DFT results

1. a-SiO2 with a surface fluorine concentration of 4.1 at./nm², etch step (*O)SiF3 + *Si-F → *O-*Si + SiF4(g) (SiF4 leaving, with a neighbour's F; once the site has reacted with 2 HF), Si center with bond distances of 1.56, 1.57 and 1.57 Å to F and 1.60 Å to O before reaction, 1.60 Å bond cleaved, 1.45 nm² simulation cell: RPBE//r2SCAN+rVV10 (remark: r2SCAN+rVV10 missed its lab check on barriers; one patch of a glass that a learned potential made; one site of one small amorphous model; the surface is metastable, as it has a lower form) activation barrier 3.35 eV, reverse barrier (from the adsorbed products) 1.37 eV